## Ba2Mn(AsO4)2 [P-1]
r2SCAN+U results
magnitude of the Mn quadrupole coupling constant: 99.7 MHz
frequency of the uppermost Mn NQR line: 29.7 MHz
principal component of the electric field gradient at the arsenic site: -4.46 ×10²¹ V/m²
asymmetry parameter of the electric field gradient at As: 0.83
magnitude of the As quadrupole coupling constant: 33.5 MHz
frequency of the uppermost As NQR line: 18.6 MHz

## Sr-Pd-Cd compound SrPdCd2 [Cmcm]
r2SCAN results
magnitude of the Pd quadrupole coupling constant: 117 MHz
frequency of the uppermost Pd NQR line: 34.3 MHz
principal component of the electric field gradient at the cadmium site: -3.91 ×10²¹ V/m²
asymmetry parameter of the electric field gradient at Cd: 0.59

## Ti5BSb3 [P63/mcm]
r2SCAN results
magnitude of the Sb quadrupole coupling constant: 210 MHz
frequency of the uppermost Sb NQR line: 59.4 MHz

## Na3H2Cl [P-3m1]
r2SCAN results
magnitude of the Cl quadrupole coupling constant: 7.24 MHz
frequency of the uppermost Cl NQR line: 3.62 MHz

## KH2C10O8S4 [P-1]
r2SCAN results
magnitude of the H quadrupole coupling constant: 0.038 MHz
frequency of the uppermost H NQR line: 0.036 MHz

## BaIn2TiF8 (barium indium titanium fluoride) [P2/m]
r2SCAN+U results
magnitude of the In quadrupole coupling constant: 140 MHz
frequency of the uppermost In NQR line: 23.0 MHz
principal component of the electric field gradient at the titanium site: -5.21 ×10²¹ V/m²
asymmetry parameter of the electric field gradient at Ti: 0.80
magnitude of the Ti quadrupole coupling constant: 31.1 MHz
frequency of the uppermost Ti NQR line: 6.22 MHz

## BiVO(PO4) [P-1]
r2SCAN+U results
magnitude of the V quadrupole coupling constant: 2.46 MHz
frequency of the uppermost V NQR line: 0.517 MHz
principal component of the electric field gradient at the phosphorus site: -1.54 ×10²¹ V/m²
asymmetry parameter of the electric field gradient at P: 0.47

## Cr-Ni-Ir compound CrNiIr2 [I4/mmm]
r2SCAN results
magnitude of the Ni quadrupole coupling constant: 11.6 MHz
frequency of the uppermost Ni NQR line: 5.79 MHz